{"compound": "pristine Cu(111)", "system": "O atom (bonded to S, and to Cu of the surface) of intact adsorbed MeSO3H, adsorption density 1.14 nm⁻²", "method": "r²SCAN on r²SCAN+rVV10 geometries", "Q_Bader of O (ground state) [e]": -1.35, "final-state Bader charge of O, including the core-hole charge [e]": -0.78, "core-hole-induced increase in the adsorbate's Bader electron count (overestimates CT)": 0.30}
{"compound": "Ru(0001) with an adatom", "system": "reaction Ru* + 2 HCl(g) + 2 PMe3(g) → RuCl2(PMe3)2(g) + H2(g) at the added Ru atom (originally bonded to 3 Ru), 1.57 nm² cell", "method": "r²SCAN+rVV10", "remark": "not checked against measurements", "net reaction energy per atom removed [eV]": -3.26}
{"compound": "clean NiSi(010) slab (Miller indices referred to the Pnma cell with b shortest)", "system": "O atom (bonded to H and C, and to Ni of the surface) of intact adsorbed acetic acid, adsorption density 0.89 nm⁻²", "method": "r²SCAN+rVV10", "remark": "the thin slab distorts; the surface is metastable, as it has a lower form; at best metastable, as a reacted form is lower", "d_O-H [Å]": 0.97, "d_O-C [Å]": 1.49, "adsorbate–substrate bond distance d(O–Ni) [Å]": 2.07, "height h above the top non-H atom of the adsorbate-free slab [Å]": 1.9}
{"compound": "the aqueous reaction HF + Si(OH)3(CH2OH) → CH3OH + SiF(OH)3", "system": "undissociated molecules at 1 mol/L in pure water, no explicit solvent", "method": "ωB97M-V/C-PCM//B3LYP-D4", "remark": "checked against only a few measurements", "reaction free energy at 25 °C [kJ/mol]": -155.8}
{"compound": "otherwise H-covered Si(110)", "system": "band of the antisymmetric Si-H stretch of SiH3 bonded to Ge (one mode per cell) at the reacting site before the step SiH3* → SiH* + H2(g) (at two bonded surface atoms (Ge-SiH3 and Ge-H)), 1.3 nm² cell", "method": "r²SCAN+rVV10", "average length of the stretching bonds [Å]": 1.486, "Cartesian spring constant between the bonded atoms along the internuclear axis [eV/Å²]": 16.5}
{"compound": "amorphous SiO2 surface model (OH coverage = 4.1 nm⁻²)", "system": "band of the antisymmetric deformation of CH3 bonded to O (4 modes per cell) at the reacting site after the step O-H* + SiPh(OMe)3 → O-SiPh(OMe)2* + MeOH, computational cell 1.5 nm² in area", "method": "rev-vdW-DF2", "remark": "not checked against measurements; one small patch, and a learned potential made the glass; the product may have lower forms", "infrared intensity per cell for polarization perpendicular to the surface [km/mol]": 7.3}
{"compound": "AlN(0001), with NH2 on three in four of the top Al atoms and NH3 on the rest", "system": "reaction N-H* + Mo(NMe2)4 → N-Mo(NMe2)3* + HNMe2 (Mo(NMe2)4 = tetrakis(dimethylamido)molybdenum), 1.00 nm² cell, gas at 10 Pa", "method": "transition-state theory on HSE06-D3(BJ)//r²SCAN+rVV10", "remark": "r2SCAN+rVV10 missed its lab check on sticking probabilities; a lower path may exist; a structure isn't fully relaxed; crowded by its periodic images; its electronic state is in doubt; the polar slab has an unscreened field", "log10 of the reverse rate constant in s⁻¹ at 250 °C": -3.2}
{"compound": "the gas-phase dissociation MoOClBr⁻ → MoClBr + O⁻", "method": "ωB97M-V//ωB97X-D3(BJ)", "remark": "not checked against measurements; unsure, as CCSD(T) disagrees", "dissociation energy (T = 0 K) [eV]": 7.29}
{"compound": "gas-phase HfCl3(OH) fragmenting into HfCl2(OH) and atomic chlorine", "method": "ωB97M-V//ωB97X-D3(BJ)", "remark": "not checked against measurements", "ΔE_diss(0 K) [eV]": 5.28}
{"compound": "borosilicate glass with four B to 15 Si (modelled as Si30B8O72)", "system": "reaction B-O + NH3 → B-NH2 + H-O of one molecule with one B-O bond, at one 1.37 Å bond picked for a low product, with the attacked B bonded to 3 O, and the leaving O to 2 B at an angle of 130° to the bond", "method": "transition-state theory on r²SCAN+rVV10", "remark": "not checked against measurements; the glass is a bond-switching model; no tunnelling or back reaction", "base-10 logarithm of the ZPE-inclusive rate prefactor in s⁻¹ at 900 °C": 13.5}
{"compound": "Ge(111) surface with Cl termination", "system": "reaction SiH2(g) + Cl* → SiH2Cl* (insertion in a surface bond) at a surface Ge atom, slab model with a 1.25 nm² lateral cell", "method": "r²SCAN+rVV10", "remark": "a structure isn't fully relaxed", "change in zero-point energy on adsorption, before reaction [eV]": 0.09}
{"compound": "amorphous HfO2 film surface with an areal OH density of 6.7/nm²", "system": "(cyclopentadienyl)tris(dimethylamido)hafnium adsorbed on a full inhibitor layer of pivalic acid (bound by tBuCOOH + OH* → C5H9O2* + H2O; 3.3 per nm²), less one molecule per cell,, 1.19 nm² of surface per supercell", "method": "optB88-vdW//r²SCAN+rVV10", "remark": "not checked against measurements; one patch of a glass that a learned potential made", "ΔE_ads for the molecularly adsorbed state (negative = stable) [eV]": -1.41}
{"compound": "m-ZrO2", "system": "native oxygen interstitial neighboring zirconium-site hafnium, charge +2, C1 symmetry, atom: the defect's O, with 2 O and 2 Zr as neighbours", "method": "DFT (r2SCAN)", "ω_E (stiffest axis, all other atoms clamped) [1/cm]": 641, "single-atom vibrational frequency along the axis of intermediate stiffness with all other atoms frozen [1/cm]": 498, "single-atom vibrational frequency in the softest direction with all other atoms frozen [1/cm]": 344}
{"compound": "interstitial C near the interface of SiO2 with the polar 4H-SiC faces, (0001) and (000-1)", "system": "1.0 Å into the amorphous SiO2 from interface 1, the Si face, (0001), of 4H-SiC against SiO2, bonded to 1 H + 1 O + 1 Si at charge +2, bonded to 1 O + 3 Si at charge -2", "method": "hybrid DFT (HSE06)", "remark": "one site in one model; one charge is only metastable; includes a wider rearrangement of the stack; the defect moves or rebonds away from this site; this method missed its lab check; includes rebonding", "optical transition level for charge -1 → 0 above E_V of 4H-SiC [eV]": 1.13, "structural relaxation energy after vertical charging, q = -1 to q = 0 [eV]": 3.12, "ΔQ (0/-1) [amu^½ Å]": 18.7}
{"compound": "bare TiN(100)", "system": "reaction Ru(EtCp)(dmpd) → Ru(dmpd)* + EtCp* (Ru(EtCp)(dmpd) = (2,4-dimethylpentadienyl)(ethylcyclopentadienyl)ruthenium) at a full inhibitor layer of butylphosphonic acid (bound by BuPO3H2 → PC4H10O3* + ½ H2; 5.6 per nm²), 1.78 nm² cell, gas at 10 Pa", "method": "transition-state theory on r²SCAN+rVV10", "remark": "not checked against measurements; a surface atom is drawn up, over an unknown barrier; from a constrained structure, not a true saddle; its electronic state is in doubt; the final products' energy is unknown; with estimated vibrations", "log10(r_net / s⁻¹) per site at 150 °C, competing reactions neglected": -129.0, "log10(r_net / s⁻¹) per site at 250 °C, competing reactions neglected": -104.6, "log10(r_net / s⁻¹) per site at 350 °C, competing reactions neglected": -88.0}
{"compound": "Ni", "space_group": "Fm-3m, no. 225", "system": "hydrogen diffusing interstitially, ferromagnetic phase, highest saddle-point configuration of the 3D diffusion pathway, 3 Ni in the first shell of H", "method": "RPBE", "remark": "rough, from a coarse k-mesh", "relaxation volume [Å3]": 3.3}
{"compound": "symmetric tilt boundary on the (10-11) plane of hcp hafnium, rotation axis [1-210]", "method": "DFT (r2SCAN)", "remark": "this method missed its lab check", "grain-boundary energy γ_GB [J/m²]": 0.175, "interfacial excess volume per unit area [Å]": 0.09}
{"compound": "amorphous Si3N4, surface groups: 4.3 NH2/nm² + 4.3 NH/nm²", "system": "reaction [C4H7O2]* + MoCl5 → Cl* + [C4H7O2]MoCl4 at a full inhibitor layer of butanoic acid (bound by nPrCOOH + NH2* → C4H7O2* + NH3; 4.3 per nm²), 1.16 nm² of surface per supercell", "method": "optB88-vdW//r²SCAN+rVV10", "remark": "not checked against measurements; a structure isn't fully relaxed; from a constrained structure, not a true saddle; its edge-sharing tetrahedra may be unusually reactive; its electronic state is in doubt; one patch of a glass that a learned potential made; other bonds change too; the slab has a lower form", "energy barrier with respect to the adsorbed state [eV]": 4.42}
{"compound": "reaction Rh(acac)(cod)* → Rh(CH3C(O)CHC(CH2)O)(cod)* + H* on Rh(111) precovered with 5.1 H per nm²", "system": "1.57 nm² cell, acac: acetylacetonate, cod: 1,5-cyclooctadiene", "method": "RPBE//rev-vdW-DF2", "coverage-induced shift of the transition-state energy from its clean-surface value, both relative to the gas phase [eV]": 0.17}
{"compound": "the gas-phase dissociative ionization e⁻ + InMe2(vinyl) → InMe(vinyl) + CH3⁺ + 2 e⁻", "method": "r²SCAN-D4//ωB97X-D3(BJ)", "remark": "not checked against measurements", "reaction threshold energy from thermochemistry at 0 K [eV]": 12.58}
{"compound": "Co", "space_group": "P63/mmc, no. 194", "system": "(0001) cleavage with Te replacing Co atoms at the fracture plane, Te coverage 4.78 atoms nm⁻² or 1 per 4 primitive 1×1 cells, no net cell charge, cleavage through a 1.98 Å interlayer gap", "method": "DFT (PBEsol)", "normal traction T_n at rigid opening δ = 0.25 Å [GPa]": 22.8, "normal traction T_n at rigid opening δ = 0.45 Å [GPa]": 27.3, "normal traction T_n at rigid opening δ = 0.49 Å [GPa]": 27.4, "normal traction T_n at rigid opening δ = 0.65 Å [GPa]": 26.3, "normal traction T_n at rigid opening δ = 0.9 Å [GPa]": 21.9, "normal traction T_n at rigid opening δ = 1.4 Å [GPa]": 12.7}
{"compound": "aqueous-phase silicon–nitrogen bond hydrolysis assisted by H3PO4 in silicon nitride modeled as the Si(NH2)3-NH2 cluster", "system": "3 added explicit waters, c(etchant) = 1 mol/L, along the associative path", "method": "ωB97M-V/C-PCM//B3LYP-D4", "remark": "this method missed its lab check; the change with temperature is unreliable; ωB97M-V's Si-N barriers are far below those from measured etch rates", "log10(k_Eyring/s⁻¹) per bond at 80 °C with 1 mol/L etchant": 4.9, "log10(k_Eyring/s⁻¹) per bond at 160 °C with 1 mol/L etchant": 4.9}
{"compound": "InGaZnO4", "space_group": "P2/m, no. 10", "system": "zinc–oxygen divacancy, with an ordered cation distribution, O site with local environment 2 Ga + 2 Zn, mean neighbour distance 1.99 Å, net spin moment 0 μB when the charge is +2 and 1 μB when it is +1, in a metastable geometry when it is +1", "method": "DFT (r2SCAN)", "remark": "one charge is never the lowest (negative U); one charge would lose its carrier to a band", "ΔQ (+2/+1) [amu^½ Å]": 4.06, "max. atomic displacement, +2/+1 [Å]": 0.32}
{"compound": "gaseous ReH2", "system": "name: rhenium dihydride", "method": "B2GP-PLYP-D3(BJ)//ωB97X-D3(BJ)", "remark": "not checked against measurements; a ground state's spin is unsure", "IP_ad [eV]": 7.48, "VEA [eV]": 1.33, "adiabatic electron affinity (AEA) [eV]": 1.42}
{"compound": "octafluorocyclobutane adsorbed on hydroxylated wurtzite ZnO(10-10), with 3.0 terminal OH, 3.0 bridging OH and 3.0 H2O per nm²", "system": "intact molecule, surface coverage 0.75 nm^-2", "method": "r²SCAN+rVV10", "net QTAIM charge of the adsorbate [e]": -0.04, "E_vac(after adsorption) − E_vac(before adsorption) [eV]": -0.02}
{"compound": "amorphous indium gallium zinc oxide with an atomic ratio of In:Ga:Zn = 2:1:1", "system": "O atom (neighbours Ga at 1.84 Å (which has 3 O), Ga at 1.85 Å (4 O), In at 2.32 Å (5 O); 2.38 Å from the defect) at an O vacancy holding one H (charge -1; as H on metal; the missing O was bonded to 1 In, 1 Ga and 2 Zn; nearest metals In at 1.8 Å, Zn at 2.0 Å, Zn at 2.3 Å, Ga at 2.7 Å and Ga at 3.5 Å)", "method": "DFT (r2SCAN)", "remark": "not checked against measurements; a learned potential made the glass; it may ionize in a larger cell; metals trap two of the electrons, and in HSE06 such forms are almost never as stable as charge +1; without the cell's charged background, about 0.2 eV higher per unit of positive charge; with the core hole its sign may differ", "initial-state O 1s core-level shift (CLS) from the mean O binding energy in the defect-free film [eV]": -0.12, "defect-induced initial-state shift in the O 1s binding energy of the same atom [eV]": -0.70}
{"compound": "polar orthorhombic (Pca21) HfO2 with Al on 3.12% of the cation sites, Gd on 3.12% of the cation sites and compensating vacancies on 1.56% of the O sites", "system": "stress-free, one quasi-random Hf30AlGdO63 cell, single domain, axis 1 the long one and 3 along the polarization as counted from fluorite", "method": "r²SCAN+rVV10", "remark": "not checked against measurements", "elastic stiffness C11 [GPa]": 358, "elastic stiffness C22 [GPa]": 398, "elastic stiffness C33 [GPa]": 395, "elastic stiffness C23 [GPa]": 131, "elastic stiffness C13 [GPa]": 107, "elastic stiffness C12 [GPa]": 141}
{"compound": "gaseous GeMeF3", "system": "name: trifluoro(methyl)germane", "method": "binary-encounter-Bethe (BEB) theory on Hartree-Fock orbitals with an ωB97M-V threshold", "remark": "not checked against measurements", "total electron ionization cross section at 200 eV [Å²]": 6.79, "total electron ionization cross section at 500 eV [Å²]": 4.37, "total electron ionization cross section at 1000 eV [Å²]": 2.75}
{"compound": "substrate-free Hf0.5Zr0.5O2 film with a thickness of 8 cation layers, cut parallel to the (110) plane of the polar Pca21 crystal", "system": "polarization along c, alternating Hf and Zr planes, 3 O replaced by NH per 37 Å² cell on each surface", "method": "LDA on r²SCAN+rVV10 geometries", "remark": "not checked against measurements", "surface energy (mean of both faces, relative to the crystal and free NH3 and H2O at 0 K) [J/m²]": 3.1, "total energy referenced to the monoclinic (P21/c) bulk crystal and isolated NH3 and H2O at T = 0 K [meV per cation]": 943.1, "bulk energy of the parent phase with respect to monoclinic P21/c bulk [meV per cation]": 43.9, "energy of reaction of the bare film with NH3 to release H2O, per O replaced by NH (exothermic if negative) [eV]": 1.032}
{"compound": "adsorbed AlH3 on Al-terminated θ-CuAl2(001)", "method": "rev-vdW-DF2", "remark": "this method missed its lab check", "ΔE_ads (negative for stable adsorption) [eV]": -1.97, "reaction energy for formation from Al(s) and H2(g) [eV]": -0.59}
{"compound": "molybdenite (MoS2)", "space_group": "P63/mmc, no. 194", "system": "molybdenum-site cerium", "method": "r²SCAN+rVV10", "remark": "this charge state isn't settled", "Bader charge of the Ce atom in charge state 0 [e]": 1.65}
{"compound": "the gas-phase reaction CoCp(CO) + cyclo[NHSiH2NHSiH2] → CoH(cyclo[NSiH2NHSiH2])Cp(CO)", "system": "second reactant: a molecular model of a silazane ring of two Si; surface modeled: silicon nitride", "method": "r²SCAN-D4//ωB97X-D3(BJ)", "remark": "not checked against measurements; a structure keeps a stray imaginary mode", "heat of reaction ΔH at 298 K [kJ/mol]": -5.7}